Calculated properties

HSE gives HfSe2S [P21/m] a calculated VBM–CBM gap of 1.07 eV. Boltzmann equation in PET-MAD, on a structure that the potential relaxed and DFT didn't predicts that KAl3SnP4 [R3m] (temperature: 300) has a relative coherence contribution to the lattice thermal conductivity at room temperature (BTE, machine-learned potential) of 0.79 %, a fractional four-phonon scattering rate Γ4/Γ_tot of heat-carrying phonons at room temperature from the Boltzmann transport equation (BTE) using an ML interatomic potential of 11.8 %, a Λ50 at room temperature (phonon BTE, MLIP) of 29.0 nm, a κph(300 K) along a from Boltzmann transport with a machine-learned force field of 14.50 W/mK, a κL along b at room temperature (BTE, MLIP) of 14.50 W/mK and a lattice thermal conductivity κL in the c direction at room temperature from the phonon BTE with a machine learning interatomic potential of 2.25 W/mK. Boltzmann equation in r2SCAN gives Y3ScO6 [Ia-3] a ratio of coherence conductivity κc to total lattice thermal conductivity κL at room temperature (BTE with the r2SCAN functional) of 8.40 %, a ratio of maximum to minimum directional lattice thermal conductivity at room temperature from the Boltzmann transport equation with the r2SCAN functional of 1.00, a lattice contribution to the thermal conductivity along the least conducting axis at room temperature, calculated by solving the BTE with the r²SCAN functional of 8.88 W/mK, an average relative linewidth ⟨Γ/ω⟩ at room temperature from the r2SCAN phonon Boltzmann equation of 1.71 %, a BTE-calculated mean phonon thermal conductivity κph at room temperature using the r²SCAN functional of 8.88 W/mK and an average lattice thermal conductivity at room temperature for a grain size of 20 nm (r2SCAN) of 3.1 W/mK. HSE gives NaAgAs2Se4 [Pc] a calculated direct band gap of 1.46 eV. r²SCAN gives the (110) surface of MgNiO2 [P4/mmm] a surface formation energy of 1.12 J m⁻². r²SCAN predicts that Li5RhN4 [P4/m] has a compression modulus of 104 GPa. r2SCAN+rVV10 gives Hg4MoO5 [P2/c] a ΔEf of -1.02 eV per atom. r²SCAN predicts that Li5CaLaTe2 [P4/nmm] has a cell volume per atom of 26.3 Å³/atom. DD-r2SCANH with spin-orbit coupling gives BiV2SbO8 [C2] a calculated VBM–CBM gap of 4.31 eV. r2SCAN, quasi-harmonic to first order predicts that Ca3MgPd2Ag [Cmcm] has an average linear CTE at room temperature (r2SCAN) of 15.9 ×10⁻⁶ K⁻¹, a mean αL (r²SCAN, 300–1000 K) of 16.5 ×10⁻⁶ K⁻¹, an average Grüneisen parameter at room temperature (r2SCAN) of 1.42 and a constant-volume thermal pressure coefficient at room temperature from the r2SCAN functional of 2.38 MPa/K. r2SCAN+rVV10 predicts that stannic selenide (SnSe2) [I-42d] has a ΔEf of -0.38 eV per atom. In the lab, SnSe2 (P-3m1) shows a formation enthalpy of -124.7 kJ/mol (298 K). r²SCAN gives Zn3HfTaN5 [P21] a cell volume per atom of 12.9 Å³/atom. r2SCAN+D4 predicts that TmYO2Cl2 [P3m1] has a crystallographic density Dx of 5.27 g cm⁻³ and an energy relative to competing phases of 3 meV/atom. HSE gives KAcS2 [P63/mmc] a calculated VBM–CBM gap of 3.66 eV. HSE gives NaBi4Mg2O4F9 [C2/c] a calculated direct band gap of 4.49 eV, a crystallographic density Dx of 6.99 g cm⁻³ and an energy relative to competing phases of 0 meV/atom. r2SCAN, for the best-conducting or the mean polarisation predicts that Nb3Sb [Pm-3n] (remark: above a zero of ε1 at 0.17 eV that is too damped to count) has an energy of the lowest-lying plasmon mode for the most conducting or the mean polarization of 20.12 eV.